DFT results

Task: estimate the DFT (r2SCAN) result for orthorhombic In2SnTi (space group Pbam).
Answer: maximum atomic magnetic moment μ_max 0.80 μ_B, magnetization 0.00 T, magnitude of the spin polarization at the Fermi level 0.00 % and energy of the lowest non-ferromagnetic order relative to the ferromagnetic state -14 meV per magnetic atom

Q: What does DFT (r2SCAN) give for rhombohedral Be2Mg2N2O (space group R-3m)?
A: The E_form is -1.71 eV per atom.

Q: What does DFT (r2SCAN) give for trigonal C3Ta2W (space group P-3m1)?
A: The density ρ is 14.84 g/cm^3, the decomposition energy (negative if stable) is 158 meV atom⁻¹, the cohesive energy is 8.15 eV per atom and the total DOS at the Fermi energy is 0.36 per eV per atom.

Q: What does diffusion Monte Carlo on cohesion (with LDA's fixed nodes) give for CaMg(PO4)F (space group C2/c)?
A: The cohesive energy E_coh from diffusion quantum Monte Carlo is 5.59 eV per atom.

Task: estimate the r²SCAN+rVV10 result for monoclinic CoSb2TiZn (space group Pm).
Answer: volume per atom 19.9 Å³/atom

Task: estimate the r²SCAN+rVV10 result for orthorhombic Ba2BiRbTe (space group Pnma).
Answer: density ρ 5.13 g/cm^3, decomposition energy (negative if stable) 83 meV atom⁻¹ and cohesive energy 3.39 eV per atom

Task: estimate the DFT (r2SCAN) result for monoclinic CaMoN3 (space group C2/m).
Answer: volume per atom 14.0 Å³/atom

Task: estimate the r²SCAN+rVV10 result for ZnGa2O2 (space group P21/c).
Answer: density ρ 5.59 g/cm^3, decomposition energy (negative if stable) 45 meV atom⁻¹, cohesive energy 4.09 eV per atom and total DOS at the Fermi energy 0.05 per eV per atom

Q: What does r²SCAN+rVV10 give for AuRuF7 (space group P-1)?
A: The density ρ is 5.78 g/cm^3, the decomposition energy (negative if stable) is 92 meV atom⁻¹ and the cohesive energy is 3.41 eV per atom.

Q: What does DFT (r2SCAN) give for rhombohedral AlMnO2 (space group R-3m) (remark: the magnetic order is undecided)?
A: The net spin moment is 0.00 μB per atom.

Q: What does UppASD on a fit to orders in HSE06 give for orthorhombic BaFe2S4 (space group Cccm)?
A: The antiferromagnetic ordering temperature T_N taken for the spin dynamics is 781 K, the frequency of the highest-energy spin-wave excitations at 300 K is 46.4 THz and the linewidth of the highest-frequency magnons at 300 K is 2.0 THz.

Task: estimate the r²SCANh result for tetragonal AsCuIn2Se2 (space group I-4m2).
Answer: theoretical VBM–CBM gap 0.43 eV

Task: estimate the r²SCAN+rVV10 result for triclinic Ag2CuO4Sb (space group P1) (remark: the magnetic order is undecided).
Answer: maximum atomic magnetic moment μ_max 0.73 μ_B, magnetization 0.09 T, magnitude of the spin polarization at the Fermi level 83 % and energy of the lowest non-ferromagnetic order relative to the ferromagnetic state 0.0 meV per magnetic atom

Task: estimate the r²SCAN+DMFT at 600 K with a fixed double counting result for monoclinic Li2N11Sc6V2YZr (space group Pm) (double counting: fixed, bands: r2scan, kelvin: 600).
Answer: magnetic-ion PDOS normalized to the total DOS at the poorer DMFT gap edge (0 when the gap is absent or determined by a wide band) 0.00 %

Q: What does DFT (r2SCAN) give for tetragonal LiMn2 (space group I4/mmm)?
A: The rigidity modulus is 35 GPa and the elastic modulus is 85 GPa.

Task: estimate the DFT (r2SCAN) result for MgCu2Ag (space group P4mm).
Answer: volume per atom 15.1 Å³/atom